Calculated properties

PET-MAD-S 1.6 (machine-learned potential) run on tetragonal Fr1 Rb2 Sb1 Te4 [I-42m, no. 121] finished: volume = 45.8 Å3/atom
DFT-LDA run on orthorhombic F5 Mg1 Sb1 [Immm, no. 71] finished: calculated energy gap = 2.26 eV
DFT (r2SCAN) run on GdTaS4 [C2/c] finished: electron effective mass m* = 0.48 m_e
DFT-LDA run on orthorhombic Ag1 Al1 Cu1 Pt1 [Pmmm, no. 47], +0.8% biaxial strain in the (001) plane finished: average DOS within approximately ±0.2 eV of the Fermi level = 0.365 states/eV per atom, average electron speed at the Fermi level = 7.142 10⁵ m/s, energy relative to the unstrained structure = 1.360 meV/atom, average in-plane stress (tensile positive) = 1.868 GPa
AM05 run on BaSrAgBi [F-43m] finished: volume = 34.1 Å3/atom
DFT (PBEsol) run on tetragonal Al8 Ni3 Rh3 Ru2 [P4/mmm, no. 123] finished: volume = 12.7 Å3/atom
DFT (r2SCAN) run on tetragonal Cu1 Ga2 Na1 Te4 [I-42m, no. 121] finished: calculated E_g^dir = 0.221 eV
DFT (r2SCAN) run on HfPd [P4/nmm] finished: average DOS within approximately ±0.2 eV of the Fermi level = 0.757 states/eV per atom, average electron speed at the Fermi level = 2.689 10⁵ m/s, G_VRH = 57.10 GPa, VRH Young's modulus = 151.2 GPa, c11 = 183.5 GPa, c12 = 128.3 GPa
hybrid DFT (HSE06) run on chalcostibite copper antimony disulfide finished: longest S–X distance (X = first-shell neighbor) = 2.427 Å
DFT (PBEsol) run on monoclinic LiNb3O8 (lithium triniobate) [P2_1/c, no. 14] (remark: doubtful) finished: m_h* (harmonic average over directions) = 2.205 m_e
DFT (PBEsol) run on tetragonal Pd1 Pt5 V4 [P4/mmm, no. 123] finished: lowest zone-centre optic mode frequency (negative when imaginary) = 46.24 1/cm
WC run on CaIn2Pb [P4/mmm] finished: volume = 26.5 Å3/atom
DFT (r2SCAN) run on trigonal Pr2O2S (praseodymium oxysulfide) [P-3m1, no. 164], +1.5% biaxial strain in the (11-20) plane finished: maximum site-projected spin moment = 1.836 μB
HSE12 run on tetragonal Co1 Ge1 Mn2 [P4/mmm, no. 123], +1.5% biaxial strain in the (001) plane (remark: doubtful: it relaxed to a cell whose proportions differ from the given one's by over 8%) finished: calculated energy gap = 0.00 eV
MS0 run on tetragonal Br4 Ge1 Li2 [I4/mmm, no. 139] finished: electron effective mass m* = 0.19 m_e
EAM (force field) run on orthorhombic Ag1 Co1 Cu2 [Pmm2, no. 25] finished: G_VRH = 26.36 GPa, VRH Young's modulus = 73.87 GPa, ν_H = 0.401, polycrystalline longitudinal sound velocity = 4.170 km/s, speed of sound (shear waves, polycrystal) = 1.695 km/s, Θ_D (elastic) = 241.2 K